PET-OMat-S+D3(BJ) (machine-learned potential) gives Ga2TeSe (space group P63mc, #186) (+1.6% biaxial strain in the (0001) plane, other dimensions held) (remark: without LO-TO splitting) a highest-frequency Γ mode without LO–TO splitting of 280 cm^-1. SevenNet-0 (machine-learned potential) predicts that Pb2ZnTe3 (space group Immm, #71) (remark: without LO-TO splitting) has a highest-frequency Γ mode without LO–TO splitting of 113 cm^-1. SevenNet-0 (machine-learned potential) gives HfMgTi2As2 (space group I4mm, #107) (remark: without LO-TO splitting) a highest-frequency Γ mode without LO–TO splitting of 268 cm^-1. r2SCAN+D3(BJ) gives alpha-arsenic (+1.2% biaxial strain in the (0001) plane) (remark: without LO-TO splitting) a highest-frequency Γ mode without LO–TO splitting of 251 cm^-1. Experiment gives unstrained As (R-3m) a highest zone-centre phonon of 257 cm⁻¹ (A1g mode, crystalline As, Raman spectroscopy).